Computed values

According to RPBE//rev-vdW-DF2, C5H6(a) → C5H5(a) + H(a) on NiAl(110) (Al/Ni-terminated) has an ETS relative to the gas-phase reactant of 0.99 eV. According to LAK ΔSCF on r2SCAN geometries, a Zn atom (with a share of the trapped electrons; neighbours O at 1.96, 2.01 and 2.21 Å; nearest metal Ga at 2.38 Å; 1.82 Å from the defect) at an O vacancy holding one H (charge -1; as H on metal; the missing O was bonded to 2 Ga and 2 Zn; nearest metals Ga at 1.3 Å, Zn at 1.8 Å, Zn at 2.1 Å, Zn at 3.2 Å and Zn at 3.4 Å) in amorphous gallium zinc oxide with an atomic Ga:Zn ratio of 1:1 (remark: not checked against measurements; a learned potential made the glass; metals trap two of the electrons, and in HSE06 such forms are almost never as stable as charge +1; without the cell's charged background, about 0.2 eV higher per unit of positive charge) has a Zn 2p core-level shift (CLS) from the mean Zn binding energy in the pristine film of -0.55 eV.